First-principles data

Crystal	Case	Functional	Substitution energy E_sub [eV]
Mo2SSe2Te	substitutional As impurity at the Se site (site 2 of 2) in a sheet, 1 out of 12	PBEsol	1.68